First-principles data

Within r2SCAN+rVV10, a surface Al atom (bonded to 6 Ru and 2 Al, and to F of the adsorbate; level with the adsorbate-free surface's top heavy atom; one of 2 alike) beside reacted F2 (split into 2 × F (on Al and Ru)) on clean (110) surface of RuAl (at a coverage of 1.00/nm²) (remark: other products may be lower) is found to have a min. Al-Ru bond distance of 2.49 Å, a longest Al-Ru bond distance of 2.79 Å, a smallest bonded Al–Al distance of 2.86 Å, an upper end of the Al–Al bond-length range of 2.94 Å and a surface–adsorbate Al–F bond length of 1.76 Å.